DFT results

When the gas-phase dissociative electron attachment e⁻ + YH(OMe)2 → Y(OMe)2 + H⁻ is calculated with r²SCAN-D4//ωB97X-D3(BJ) (remark: not checked against measurements), the thermochemical threshold energy at 0 K is 2.12 eV.
When the gas-phase dissociative ionization e⁻ + Ru(NMe2)3 → Ru(NMe2)2⁺ + NMe2 + 2 e⁻ is calculated with r²SCAN-D4//ωB97X-D3(BJ) (remark: not checked against measurements), the thermochemical threshold energy at 0 K is 9.17 eV.
When the gas-phase ion-pair formation e⁻ + ZnCl(OMe) → Zn(OMe)⁺ + Cl⁻ + e⁻ is calculated with B2GP-PLYP-D3(BJ)//ωB97X-D3(BJ) (remark: not checked against measurements), the thermochemical threshold energy at 0 K is 9.24 eV.
We ran PBE0-D3(BJ)//ωB97X-D3(BJ) on the dissociative attachment process e + RhBr(CO)3 → Br⁻ + Rh(CO)3 in the gas phase (remark: not checked against measurements) and found that its thermochemical threshold energy at 0 K is -0.08 eV.
When the gas-phase dissociative ionization e⁻ + PCl2(OSiMe3) → PCl(OSiMe3)⁺ + Cl + 2 e⁻ is calculated with B2GP-PLYP-D3(BJ)//ωB97X-D3(BJ) (remark: not checked against measurements), the thermochemical threshold energy at 0 K is 10.52 eV.
When the gas-phase dissociative ionization e⁻ + SbEt3 → SbEt2 + C2H5⁺ + 2 e⁻ is calculated with CCSD(T)//ωB97X-D3(BJ) (remark: not checked against measurements), the thermochemical threshold energy at 0 K is 10.47 eV.
We ran PBE0-D3(BJ)//ωB97X-D3(BJ) on the dissociative attachment process e + PdF3 → F⁻ + PdF2 in the gas phase (remark: not checked against measurements; a ground state's spin is unsure) and found that its thermochemical threshold energy at 0 K is -1.37 eV.
We ran r²SCAN-D4//ωB97X-D3(BJ) on the gas-phase dissociative electron attachment e⁻ + CuCl(SMe2) → Cu(SMe2) + Cl⁻ (remark: not checked against measurements) and found that its thermochemical threshold energy at 0 K is 1.46 eV.